Simulation summary

- bare Ir(111), band of the up-and-down vibration of H bonded to three Ir (mixed with the in-plane vibration of H bonded to three Ir; 2 modes per cell) at the reacting site after the step SiH3* → SiH2* + H* (earlier: SiH4 dissociates at its bond to H), 1.0 nm² cell: r2SCAN+rVV10 (remark: not checked against measurements; one H had left the Si atom beforehand, which the equation doesn't show; the product may have lower forms) infrared intensity (per cell, field normal to the surface) 0.8 km/mol
- SiO$_2$(101) (α-cristobalite, 4.9 single silanols/nm²), band of the bend of OH bonded to Ta (mixed with the motion of the slab's own bonds; the 2nd highest in wavenumber of 3 such; 3 modes per cell) at the reacting site before the step Ta-O-H* + HfCl4 → Ta-O-HfCl3* + HCl (earlier: TaCl5 binds at O-H and loses Cl as HCl, then H2O replaces the grafted group's Cl with OH, releasing HCl (four times)), 1.6 nm² cell: PBEsol (remark: not checked against measurements; less sure, as it couples to atoms that were held) infrared intensity (per cell, field normal to the surface) 68 km/mol